Calculated properties

When N incorporated on the O sublattice complexed with Zn incorporated on the Ga sublattice in β-gallium sesquioxide [C2/m] (charge state 0, O site with 3 Ga neighbours at 1.84–1.94 Å and Ga site with 4 O neighbours at 1.84–1.87 Å) is calculated with DFT (r2SCAN) (remark: such values missed their lab check), the initial-state O 1s core-level binding-energy shift relative to the perfect crystal (single atom 3.7 Å from the defect center, lower value of the 2 inequivalent sites at that distance) is -0.07 eV, the initial-state chemical shift of the oxygen 1s binding energy, referenced to the perfect lattice, for the atom with the higher value of 2 distinct kinds lying 3.7 Å from the centre of the defect is 0.07 eV, the O 1s binding energy shift relative to defect-free bulk in the initial-state approximation (single atom 3.8 Å from the defect centre) is -0.09 eV and the O 1s binding energy shift relative to defect-free bulk in the initial-state approximation (single atom 4.8 Å from the defect centre) is 0.24 eV. When Si incorporated on the Hf sublattice complexed with W incorporated on the Hf sublattice in hafnium zirconate [Pc] (+2 charge state, polar o-phase, Hf and Zr ordered on alternate (001) planes) is calculated with DFT (r2SCAN) (remark: such values missed their lab check), the O 1s binding energy shift relative to defect-free bulk in the initial-state approximation (single atom 1.3 Å from the defect centre) is 0.22 eV, the O 1s binding energy shift relative to defect-free bulk in the initial-state approximation (single atom 1.5 Å from the defect centre) is 0.82 eV, the O 1s binding energy shift relative to defect-free bulk in the initial-state approximation (single atom 2.1 Å from the defect centre) is 0.40 eV, the initial-state O 1s core-level binding-energy shift relative to the perfect crystal (single atom 2.5 Å from the defect center, lower value of the 2 inequivalent sites at that distance) is 0.63 eV, the initial-state chemical shift of the oxygen 1s binding energy, referenced to the perfect lattice, for the atom with the higher value of 2 distinct kinds lying 2.5 Å from the centre of the defect is 0.76 eV and the initial-state O 1s core-level binding-energy shift relative to the perfect crystal (single atom 2.9 Å from the defect center, lower value of the 2 inequivalent sites at that distance) is -0.15 eV. When Ga incorporated on the Zr sublattice complexed with Si incorporated on the Zr sublattice in baddeleyite (zirconium(IV) oxide) (q = -1) is calculated with DFT (r2SCAN) (remark: such values missed their lab check), the O 1s binding energy shift relative to defect-free bulk in the initial-state approximation (single atom 1.0 Å from the defect centre) is 0.23 eV, the O 1s binding energy shift relative to defect-free bulk in the initial-state approximation (single atom 1.8 Å from the defect centre) is -0.41 eV, the O 1s binding energy shift relative to defect-free bulk in the initial-state approximation (single atom 2.3 Å from the defect centre) is -0.22 eV, the O 1s binding energy shift relative to defect-free bulk in the initial-state approximation (single atom 2.5 Å from the defect centre) is 0.27 eV, the O 1s binding energy shift relative to defect-free bulk in the initial-state approximation (single atom 2.6 Å from the defect centre) is -0.34 eV and the O 1s binding energy shift relative to defect-free bulk in the initial-state approximation (single atom 2.7 Å from the defect centre) is -0.29 eV. When Lu incorporated on the Hf sublattice complexed with a Cu interstitial defect in monoclinic hafnium(IV) oxide (q = +2) is calculated with DFT (r2SCAN) (remark: such values missed their lab check), the O 1s binding energy shift relative to defect-free bulk in the initial-state approximation (single atom 4.7 Å from the defect centre) is 0.61 eV and the O 1s binding energy shift relative to defect-free bulk in the initial-state approximation (single atom 5.2 Å from the defect centre) is 0.58 eV.